Calculated properties

RbBiTe2 [No. 166], T/K = 300 | r2SCAN+rVV10 | ω at 50% κph accumulation (100 nm grains): 44 cm-1 | ω at 90% κph accumulation (100 nm grains): 92 cm-1
LaIn(AsO4)2 [No. 82], T/K = 300 | r2SCAN | ω at 50% κph accumulation (100 nm grains): 77 cm-1 | ω at 90% κph accumulation (100 nm grains): 335 cm-1
Sr3Rh2O6 [No. 167], T/K = 600 | r2SCAN | ω at 50% κph accumulation (100 nm grains): 77 cm-1 | ω at 90% κph accumulation (100 nm grains): 240 cm-1
Na3Mg2UTe6 [No. 12], T/K = 300 | r2SCAN+rVV10 | ω at 50% κph accumulation (100 nm grains): 38 cm-1 | ω at 90% κph accumulation (100 nm grains): 76 cm-1
xenotime YPO4 [No. 141], T/K = 600 | r2SCAN | ω at 50% κph accumulation (100 nm grains): 108 cm-1 | ω at 90% κph accumulation (100 nm grains): 286 cm-1
BaCu2SnSe4 [No. 40], T/K = 300 | r2SCAN+rVV10 | ω at 50% κph accumulation (100 nm grains): 32 cm-1 | ω at 90% κph accumulation (100 nm grains): 60 cm-1
AgInZrS4 [No. 74], T/K = 300 | r2SCAN | ω at 50% κph accumulation (100 nm grains): 40 cm-1 | ω at 90% κph accumulation (100 nm grains): 177 cm-1
NiAl2S4 [No. 91], T/K = 300 | r2SCAN | ω at 50% κph accumulation (100 nm grains): 86 cm-1 | ω at 90% κph accumulation (100 nm grains): 197 cm-1
mackinawite (FeS), T/K = 600 | r2SCAN+rVV10 | ω at 50% κph accumulation (100 nm grains): 65 cm-1 | ω at 90% κph accumulation (100 nm grains): 145 cm-1
Ba3MgSi2O8 [No. 147], T/K = 300 | r2SCAN | ω at 50% κph accumulation (100 nm grains): 93 cm-1 | ω at 90% κph accumulation (100 nm grains): 404 cm-1
Ba3ZnB5O10(PO4) [Pmn21], at 600 K | r2SCAN | ω at 50% κph accumulation (100 nm grains): 60 cm-1 | ω at 90% κph accumulation (100 nm grains): 621 cm-1
Cu2MnCr3Se8 [R-3m], at 300 K | r2SCAN | ω at 50% κph accumulation (100 nm grains): 60 cm-1 | ω at 90% κph accumulation (100 nm grains): 130 cm-1
CaInAlS4 [Cmcm], at 300 K | r2SCAN | ω at 50% κph accumulation (100 nm grains): 59 cm-1 | ω at 90% κph accumulation (100 nm grains): 168 cm-1
LiTaTeO6 [No. 146], T/K = 600 | r2SCAN | ω at 50% κph accumulation (100 nm grains): 96 cm-1 | ω at 90% κph accumulation (100 nm grains): 223 cm-1
La2Zr2O7 [No. 12], T/K = 300 | r2SCAN | ω at 50% κph accumulation (100 nm grains): 57 cm-1 | ω at 90% κph accumulation (100 nm grains): 263 cm-1
K2TcI6 [P21/c], at 300 K | r2SCAN+rVV10 | ω at 50% κph accumulation (100 nm grains): 17 cm-1 | ω at 90% κph accumulation (100 nm grains): 180 cm-1